Computed values

r2SCAN+U+rVV10 shifted to the HSE06 gap predicts that CoHPO3·H2O (Pca21) has a direct absorption onset at α = 1 μm⁻¹ of 4.67 eV, a calculated excess of the optical onset over the energy gap of 0.08 eV, a direct absorption onset at α = 10 μm⁻¹ of 7.22 eV, a coefficient of direct absorption for 589 nm light of 0.00 per μm and a theoretical maximum power conversion efficiency of a 0.5 μm thick solar cell from direct absorption of 0.0 %.

r2SCAN shifted to the HSE06 gap gives Bi3O4Br (Pnna, No. 52) a direct absorption onset at α = 1 μm⁻¹ of 3.73 eV, a calculated excess of the optical onset over the energy gap of 0.15 eV, a direct absorption onset at α = 10 μm⁻¹ of 4.41 eV, a coefficient of direct absorption for 589 nm light of 0.00 per μm and a theoretical maximum power conversion efficiency of a 0.5 μm thick solar cell from direct absorption of 0.5 %.

r2SCAN shifted to the HSE06 gap predicts that BaCu(SeO4)2 (P-1, No. 2) has a direct absorption onset at α = 1 μm⁻¹ of 4.24 eV, a calculated excess of the optical onset over the energy gap of 0.06 eV, a direct absorption onset at α = 10 μm⁻¹ of 5.83 eV, a coefficient of direct absorption for 589 nm light of 0.00 per μm and a theoretical maximum power conversion efficiency of a 0.5 μm thick solar cell from direct absorption of 0.0 %.

r2SCAN shifted to the HSE06 gap gives SrMg2(PO4)2 (P-3, No. 147) a direct absorption onset at α = 1 μm⁻¹ of 7.62 eV, a calculated excess of the optical onset over the energy gap of 0.93 eV, a direct absorption onset at α = 10 μm⁻¹ of 8.51 eV, a coefficient of direct absorption for 589 nm light of 0.00 per μm and a theoretical maximum power conversion efficiency of a 0.5 μm thick solar cell from direct absorption of 0.0 %.

r2SCAN shifted to the HSE06 gap predicts that CsBiO2 (C2/c, No. 15) has a direct absorption onset at α = 1 μm⁻¹ of 3.73 eV, a calculated excess of the optical onset over the energy gap of 0.34 eV, a direct absorption onset at α = 10 μm⁻¹ of 4.20 eV, a coefficient of direct absorption for 589 nm light of 0.00 per μm and a theoretical maximum power conversion efficiency of a 0.5 μm thick solar cell from direct absorption of 0.9 %.

r2SCAN shifted to the HSE06 gap + spin-orbit coupling predicts that BiGeF7 (P21, No. 4) has a direct absorption onset at α = 1 μm⁻¹ of 5.59 eV, a calculated excess of the optical onset over the energy gap of 0.20 eV, a direct absorption onset at α = 10 μm⁻¹ of 5.81 eV, a coefficient of direct absorption for 589 nm light of 0.00 per μm and a theoretical maximum power conversion efficiency of a 0.5 μm thick solar cell from direct absorption of 0.0 %.

r2SCAN shifted to the HSE06 gap predicts that Rb3RuH7 (Fmm2) has a direct absorption onset at α = 1 μm⁻¹ of 4.43 eV, a calculated excess of the optical onset over the energy gap of 0.45 eV, a direct absorption onset at α = 10 μm⁻¹ of 5.43 eV, a coefficient of direct absorption for 589 nm light of 0.00 per μm and a theoretical maximum power conversion efficiency of a 0.5 μm thick solar cell from direct absorption of 0.0 %.

r2SCAN+U shifted to the HSE06 gap gives Ba2Sm2Fe4O11 (Cmmm, No. 65) (remark: 4f levels left out) a direct absorption onset at α = 1 μm⁻¹ of 3.63 eV, a calculated excess of the optical onset over the energy gap of 0.26 eV, a direct absorption onset at α = 10 μm⁻¹ of 3.76 eV, a coefficient of direct absorption for 589 nm light of 0.00 per μm and a theoretical maximum power conversion efficiency of a 0.5 μm thick solar cell from direct absorption of 0.7 %.

r2SCAN+U shifted to the HSE06 gap gives NaCrF6 (P-1, No. 2) a direct absorption onset at α = 1 μm⁻¹ of 2.92 eV, a calculated excess of the optical onset over the energy gap of 0.11 eV, a direct absorption onset at α = 10 μm⁻¹ of 4.58 eV, a coefficient of direct absorption for 589 nm light of 0.00 per μm and a theoretical maximum power conversion efficiency of a 0.5 μm thick solar cell from direct absorption of 2.9 %.

r2SCAN shifted to the HSE06 gap predicts that FrCm(SO4)2 (P-3) has a direct absorption onset at α = 1 μm⁻¹ of 7.22 eV, a calculated excess of the optical onset over the energy gap of 0.42 eV, a direct absorption onset at α = 10 μm⁻¹ of 7.96 eV, a coefficient of direct absorption for 589 nm light of 0.00 per μm and a theoretical maximum power conversion efficiency of a 0.5 μm thick solar cell from direct absorption of 0.0 %.

r2SCAN+rVV10 shifted to the HSE06 gap gives C8H20Cl4O6Tc (Fdd2) a direct absorption onset at α = 1 μm⁻¹ of 3.63 eV, a calculated excess of the optical onset over the energy gap of 0.36 eV, a direct absorption onset at α = 10 μm⁻¹ of 3.69 eV, a coefficient of direct absorption for 589 nm light of 0.00 per μm and a theoretical maximum power conversion efficiency of a 0.5 μm thick solar cell from direct absorption of 0.7 %.

r2SCAN shifted to the HSE06 gap gives CsPr(SeO4)2 (P-3) (remark: 4f levels left out) a direct absorption onset at α = 1 μm⁻¹ of 6.60 eV, a calculated excess of the optical onset over the energy gap of 0.43 eV, a direct absorption onset at α = 10 μm⁻¹ of 7.41 eV, a coefficient of direct absorption for 589 nm light of 0.00 per μm and a theoretical maximum power conversion efficiency of a 0.5 μm thick solar cell from direct absorption of 0.0 %.

r2SCAN shifted to the HSE06 gap gives YCo(CN)6 (P63/mmc, No. 194) a direct absorption onset at α = 1 μm⁻¹ of 6.39 eV, a calculated excess of the optical onset over the energy gap of 0.30 eV, a direct absorption onset at α = 10 μm⁻¹ of 6.54 eV, a coefficient of direct absorption for 589 nm light of 0.00 per μm and a theoretical maximum power conversion efficiency of a 0.5 μm thick solar cell from direct absorption of 0.0 %.

r2SCAN shifted to the HSE06 gap predicts that Rb5LaMo4O16 (P2/m, No. 10) has a direct absorption onset at α = 1 μm⁻¹ of 5.56 eV, a calculated excess of the optical onset over the energy gap of 0.15 eV, a direct absorption onset at α = 10 μm⁻¹ of 5.89 eV, a coefficient of direct absorption for 589 nm light of 0.00 per μm and a theoretical maximum power conversion efficiency of a 0.5 μm thick solar cell from direct absorption of 0.0 %.

r2SCAN shifted to the HSE06 gap predicts that La2(CN2)NCl (Cmmm) has a direct absorption onset at α = 1 μm⁻¹ of 3.54 eV, a calculated excess of the optical onset over the energy gap of 0.80 eV, a direct absorption onset at α = 10 μm⁻¹ of 4.33 eV, a coefficient of direct absorption for 589 nm light of 0.00 per μm and a theoretical maximum power conversion efficiency of a 0.5 μm thick solar cell from direct absorption of 0.8 %.

r2SCAN+rVV10 shifted to the HSE06 gap gives SO3 (Ama2) a direct absorption onset at α = 1 μm⁻¹ of 6.81 eV, a calculated excess of the optical onset over the energy gap of 0.18 eV, a direct absorption onset at α = 10 μm⁻¹ of 8.31 eV, a coefficient of direct absorption for 589 nm light of 0.00 per μm and a theoretical maximum power conversion efficiency of a 0.5 μm thick solar cell from direct absorption of 0.0 %.